LaAg2SnGe (space group I4mm), (100) surface, 8.8 Å film | DFT-r2SCAN | workfunction 3.55 eV
NiCu3Al3 (space group R3m), (11-20) surface, 6.7 Å film | DFT (LDA) | workfunction 4.61 eV
MgNi₆As₄ (space group P6̄m2, No. 187) | DFT-HSE06 (remark: doubtful: it includes the strain energy of another functional's geometry) | formation enthalpy -0.38 eV/atom
MnFe₃Ni₆ (space group P2₁/m, No. 11) | DFT-PBEsol | cell volume per atom 10.8 Å³ per atom